First-principles data

1. LaAsS (Pnma): HSE06 with spin–orbit coupling Seebeck coefficient along b at zero doping and T = 300 K -45 μV/K, Seebeck coefficient along b at zero doping and T = 600 K -51 μV/K, Seebeck coefficient along b at zero doping and T = 900 K -50 μV/K
2. RbAg3S2 (C2/m): r2SCAN with spin–orbit coupling (remark: The undoped crystal's own electrons and holes change the coefficient by 10 μV/K or more up to 10¹⁸ per cm³ at 600 K and up to 10¹⁹ at 900 K, and the second set's often at heavier doping and lower temperature too. Those values, of which some even have their sign reversed, hang on the gap, and on giving electrons and holes the same relaxation time. r2SCAN usually makes a gap too narrow. HSE06 gives these bands a gap of 1.15 eV) undoped Seebeck coefficient along the best-conducting direction at room temperature -45 μV/K
3. TaNiTe5 (Cmcm): HSE06 with spin–orbit coupling Seebeck coefficient along c at zero doping and T = 300 K -11 μV/K, Seebeck coefficient along c at zero doping and T = 600 K -24 μV/K, Seebeck coefficient along c at zero doping and T = 900 K -36 μV/K
4. PtSnSe (Pca21): r2SCAN with spin–orbit coupling (remark: The undoped crystal's own electrons and holes change the coefficient by 10 μV/K or more up to 10¹⁹ per cm³ at 600 K and up to 10²⁰ at 900 K, and the second set's often at heavier doping and lower temperature too. Those values, of which some even have their sign reversed, hang on the gap, and on giving electrons and holes the same relaxation time. r2SCAN usually makes a gap too narrow. HSE06 gives these bands a gap of 0.67 eV) Seebeck coefficient along b at zero doping and T = 300 K 36 μV/K
5. LiBaGe2 (Pnma): r2SCAN with spin–orbit coupling (remark: The undoped crystal's own electrons and holes change the coefficient by 10 μV/K or more up to 10²¹ per cm³ at 300 K, up to 10²¹ at 600 K and up to 10²¹ at 900 K, and the second set's often at heavier doping and lower temperature too. Those values hang on the overlap, and on giving electrons and holes the same relaxation time. r2SCAN can close a real gap. HSE06 gives these bands no gap) Seebeck coefficient along c at zero doping and T = 300 K -14 μV/K
6. AgAuAl2O4 (P-6m2): HSE06 with spin–orbit coupling S (undoped, 900 K) -9 μV/K
7. SrYAgTe2S (Cmcm): HSE06 with spin–orbit coupling S (undoped, 600 K) 4 μV/K
8. ordered Ga0.5Al0.5Sb0.5As0.5 (R3m): HSE06 with spin–orbit coupling S (undoped, 300 K) -54 μV/K, S (undoped, 600 K) -59 μV/K, S (undoped, 900 K) -58 μV/K